First-principles data

## Cu(110) (Fm-3m)/B₆P(10-11) (R-3m) stack
r²SCAN+rVV10 results
shortest film–substrate distance: 2.01 Å
dipole potential step across the interface: -1.07 eV

## TmOI(001) (P4/nmm)/Ta₂O₅(110) (C2/c) stack
r²SCAN+rVV10 results
work of separation (WoS): 0.301 J/m²
shortest film–substrate distance: 3.08 Å
dipole potential step across the interface: -0.901 eV